Calculated properties

We ran DFT-r2SCAN on InBSb2 (P-4m2, #115) (+1% [100] uniaxial strain) (remark: without LO-TO splitting) and found that its highest zone-center phonon frequency is 497 cm-1.

When Cu2Al3 (P-3m1, #164) is calculated with DFT-HSE06 (remark: without LO-TO splitting), the highest zone-center phonon frequency is 347 cm-1.

When Y6AlGaN2 (Fm-3m) (+4.5% shear strain between [110] and [001]) is calculated with DFT-r2SCAN (remark: without LO-TO splitting), the highest zone-center phonon frequency is 442 cm-1.

When C15 TaV2 (Fd-3m, #227) (uniaxially strained by -3% along [110], zero transverse strain) is calculated with PET-OMat-S (machine-learned potential) (remark: without LO-TO splitting), the highest zone-center phonon frequency is 374 cm-1.

We ran DFT-r2SCAN on CdZn3S2Se2 (P3m1, #156) (remark: without LO-TO splitting) and found that its highest zone-center phonon frequency is 334 cm-1.

When rhombohedral perovskite LaAlO3 is calculated with DFT-PBEsol (remark: without LO-TO splitting), the highest zone-center phonon frequency is 752 cm-1.

We ran DFT-PBEsol on Ag2CdSiSe4 (I-42m) (remark: without LO-TO splitting) and found that its highest zone-center phonon frequency is 399 cm-1.

When LiOsF6 (R-3) is calculated with DFT-PBEsol (remark: without LO-TO splitting), the highest zone-center phonon frequency is 681 cm-1.

We ran HSE12s on LaMo2Ga2C (P4/mmm, #123) (lattice fixed to that of LaMo2Si2C) (remark: without LO-TO splitting) and found that its highest zone-center phonon frequency is 598 cm-1.

We ran DFT-r2SCAN on Sn2O3 (P21/c) (on the lattice of Pb2O3) (remark: without LO-TO splitting) and found that its highest zone-center phonon frequency is 568 cm-1.

We ran DFT-PBEsol on Fe2Al3 (P-3m1, #164) (remark: not the ground state; without LO-TO splitting) and found that its highest zone-center phonon frequency is 403 cm-1.

When OsO4 (I-42m, #121) (under 6 GPa) is calculated with rVV10 (remark: without LO-TO splitting), the highest zone-center phonon frequency is 974 cm-1.